Simulation summary

AgMgSe$_4$Sn$_2$ [P2/m]
functional: r²SCAN
elastic stiffness constant C$_{46}$: 6.7 GPa

Ca$_2$GaNi$_7$P$_3$ [I$\bar{4}$m2]
functional: r²SCAN
Ni 3d orbital occupancy per atom: 8.9
centroid of the occupied Ni 3d PDOS (E$_F$ = 0): -1.99 eV
Ga 4s orbital occupancy per atom: 1.3
centroid of the occupied Ga 4s PDOS (E$_F$ = 0): -7.74 eV
Ga 4p orbital occupancy per atom: 2.7
centroid of the occupied Ga 4p PDOS (E$_F$ = 0): -4.10 eV

AlFeIr$_2$ [P4/mmm]
functional: r²SCAN
Ir 5d orbital occupancy per atom: 8.2
centroid of the occupied Ir 5d PDOS (E$_F$ = 0): -3.70 eV
Fe 3d orbital occupancy per atom: 6.4
centroid of the occupied Fe 3d PDOS (E$_F$ = 0): -4.19 eV
Al 3p orbital occupancy per atom: 2.3
centroid of the occupied Al 3p PDOS (E$_F$ = 0): -5.19 eV

Ag4(SeO4)I2 [Pna21]
functional: r²SCAN
CBM effective mass: 0.25 m0